Simulation summary

We ran evGW0@r²SCAN on Ba2CPNBr2 (Cm) and found that its calculated band-gap energy is 4.7 eV.

When CaO2 (I4/mmm) is calculated with OFR2, the ΔE_f is -2.0 eV atom⁻¹. Experiment gives it a formation enthalpy of -2.277 eV/atom.